{"compound": "tetragonal LaVO4", "space_group": "I41/amd", "system": "temperature: 1200", "method": "PET-MAD corrected by r2SCAN", "maximum minus minimum axial CTE (300–1200 K, MD with a DFT-corrected MLIP) [ppm/°C]": 7.6, "abs(mean αL) over 300–1200 K [ppm/°C]": 5.6}